{"compound": "rhombohedral Al3S2", "space_group": "R-3m, No. 166", "method": "HSE03", "density of states within about 0.2 eV of the Fermi level [states/eV per atom]": 0.326}
{"compound": "Hg3GeO4", "space_group": "P1", "method": "r²SCAN+D3(BJ)", "theoretical smallest direct gap [eV]": 2.487}
{"compound": "Zr3S", "space_group": "P6322", "method": "r²SCAN+rVV10", "formation energy [eV/atom]": -0.91}
{"compound": "monoclinic TiMo4Ru", "space_group": "C2/m, No. 12", "method": "DFT (PBEsol)", "density of states within about 0.2 eV of the Fermi level [states/eV per atom]": 0.778}